{"formula": "monoclinic HfO2", "sg": "P21/c", "case": "Ba on Hf's site next to C on O's site, charge +1, spin 1/2, on the O site with 3 Hf at a mean 2.08 Å, about C1 symmetry, nucleus: Hf with 6 O at 2.07 to 2.22 Å and 1 C at 2.37 Å, 2.37 Å from the atom with the most spin", "xc": "HSE06", "remark": "this charge is never the stable one; the isotropic part lacks core polarization", "hafnium-177 hyperfine interaction tensor eigenvalue closest to zero [MHz]": -11.6, "¹⁷⁷Hf A-tensor eigenvalue of intermediate magnitude [MHz]": -16.2, "¹⁷⁷Hf HFC principal value Aii (greatest in magnitude) [MHz]": -17.8}
{"formula": "ZrHfO4", "sg": "Pc", "case": "vacancy-yttrium pair (Vac_O–Y_Zr), polar orthorhombic phase, Hf and Zr in alternate (001) planes, charge +2, spin 1/2, on the O site with 1 Hf and 2 Zr at a mean 2.11 Å, about C1 symmetry, nucleus: Hf with 7 O at 2.05 to 2.22 Å, 2.14 Å from the atom with the most spin", "xc": "HSE06", "remark": "the isotropic part lacks core polarization", "hafnium-177 hyperfine interaction tensor eigenvalue closest to zero [MHz]": -21.3, "¹⁷⁷Hf A-tensor eigenvalue of intermediate magnitude [MHz]": -22.8, "¹⁷⁷Hf HFC principal value Aii (greatest in magnitude) [MHz]": -24.1}
{"formula": "hafnon (HfSiO4)", "case": "aluminum-aluminum pair (Al_Si–Al_Si), charge -1, spin 1/2, about Cs symmetry, nucleus: Hf with 8 O at 2.07 to 2.32 Å, 2.19 Å from the atom with the most spin", "xc": "HSE06", "remark": "this charge is never the stable one; the isotropic part lacks core polarization", "hafnium-177 hyperfine interaction tensor eigenvalue closest to zero [MHz]": -14.4, "¹⁷⁷Hf A-tensor eigenvalue of intermediate magnitude [MHz]": -14.9, "¹⁷⁷Hf HFC principal value Aii (greatest in magnitude) [MHz]": -16.9}